First-principles data

| formula | symmetry | case | theory | remark | result |
|---|---|---|---|---|---|
| In2CuAuSi4 | P3m1 | - | PET-MAD-S 1.6 (machine-learned potential) | - | elastic stiffness constant C11 101.7 GPa; elastic stiffness constant C12 71.93 GPa; elastic stiffness constant C13 65.46 GPa; elastic stiffness constant C33 115.4 GPa; elastic stiffness constant C44 0.60 GPa |
| ZnRu4Mo3 | R-3m | - | DFT-r2SCAN | doubtful: the cell is unstable against strain in DFT | elastic stiffness constant C11 402.1 GPa; elastic stiffness constant C12 258.4 GPa; elastic stiffness constant C13 179.9 GPa; elastic stiffness constant C33 434.4 GPa; elastic stiffness constant C44 -105.8 GPa |
| Nb2TiWC4 | P3m1 | - | DFT-PBEsol | doubtful: the cell is unstable against strain in DFT | elastic stiffness constant C11 302.3 GPa; elastic stiffness constant C12 335.9 GPa; elastic stiffness constant C13 82.71 GPa; elastic stiffness constant C33 237.0 GPa; elastic stiffness constant C44 74.24 GPa |
| Ni2Co3Fe2 | R3m | - | SevenNet-0 (machine-learned potential) | - | elastic stiffness constant C11 469.1 GPa; elastic stiffness constant C12 318.1 GPa; elastic stiffness constant C13 247.3 GPa; elastic stiffness constant C33 450.1 GPa; elastic stiffness constant C44 -55.79 GPa |
| Nb2MoAl | Fm-3m | - | PET-OMat-S (machine-learned potential) | - | elastic stiffness constant C11 164.1 GPa; elastic stiffness constant C12 173.0 GPa; elastic stiffness constant C44 50.98 GPa |
| Al3ScN4 | R3m | at the lattice parameters of GaAl3N4 | DFT-r2SCAN | - | elastic stiffness constant C11 387.0 GPa; elastic stiffness constant C12 179.1 GPa; elastic stiffness constant C13 140.0 GPa; elastic stiffness constant C33 487.6 GPa; elastic stiffness constant C44 -9.35 GPa |
| Ba2PH | P4/nmm | - | PET-OMat-S (machine-learned potential) | - | elastic stiffness constant C11 -80.35 GPa; elastic stiffness constant C12 159.7 GPa; elastic stiffness constant C13 16.19 GPa; elastic stiffness constant C33 90.98 GPa; elastic stiffness constant C44 7.60 GPa |
| InTe2 | P-3m1 | - | MACE-MPA-0 (machine-learned potential) | - | elastic stiffness constant C11 54.16 GPa; elastic stiffness constant C12 28.71 GPa; elastic stiffness constant C13 29.96 GPa; elastic stiffness constant C33 48.92 GPa; elastic stiffness constant C44 -9.03 GPa |